Calculated properties

According to rVV10, trigonal InBi₄Se₇ (P3̄m1) (biaxially strained by -2% in the (0001) plane) has a volume of 29 Å3/atom.
At the DFT (PBEsol) level, tetragonal Ni₄Rh₅Zn (P4/mmm) shows a volume of 12 Å3/atom.